Computed values

Crystal; Space group; System; Theory; Remark; Result
AlH5K2; P4/mmm; -; HISS; -; cell volume per atom 15.3 Å³ per atom
GaMgO4Sc; Imma; -; DFT-PBEsol; -; cell volume per atom 10.9 Å³ per atom
RbVBr6; C2/m; -; vdW-DF-cx; doubtful: the gap is so narrow that the bands may be inverted; CBM effective mass 1.90 m_e
BaO8Si2Sr2Zn; P-3m1; -0.75% (11-20) biaxial strain; TM; -; "strain energy 1.288 meV atom⁻¹; mean in-plane stress σ_∥ (positive = tensile) -1.835 GPa"
Cl3IMgRb2; Immm; -; DFT-r2SCAN; -; "one-third of the trace of the high-frequency dielectric tensor 2.582; direction-averaged n(0) 1.607"
BiCaFeHfO6; R3; -; PBEsol+SOC; "not the ground state; doubtful: it includes the strain energy of another functional's geometry"; mixing energy relative to CaBi2HfO6 and CaFe2HfO6 in the R3 structure 10.32 meV atom⁻¹
As3In4N; Cm; -; SG4; -; calculated electronic band gap 0.00 eV
ordered Sn0.25Si0.75; P-6m2; -; DFT-HSE06; -; cell volume per atom 23.4 Å³ per atom
Ag2AuCa3Pt3Sr3; C2; +1.2% (100) biaxial strain; PET-OMat-S (machine-learned potential); -; lowest zone-center optical phonon frequency (negative if imaginary) 48.18 cm^-1
C4TaTi2V; R-3m; -; DFT-r2SCAN; -; cell volume per atom 10.1 Å³ per atom
Cd4HgTe5; I-4m2; -; Stillinger-Weber (force field); -; lowest zone-center optical phonon frequency (negative if imaginary) 36.20 cm^-1
Ge2Ni2PtRh; P4mm; -; PET-OMat-S (machine-learned potential); -; "C44 55.98 GPa; polycrystalline Poisson's ratio ν (Hill average) 0.358; v_L (polycrystal) 4.822 km s⁻¹; polycrystalline transverse sound velocity 2.267 km s⁻¹; Debye characteristic temperature from elastic data 318.3 K"